First-principles data

[PBEsol] ZrNH (F4̄3m), neutral nitrogen-site vacancy, 48-atom cell: calculated widest gap in the density of states around EF = 0.203 eV, calculated energy gap between occupied and unoccupied states = 0.000 eV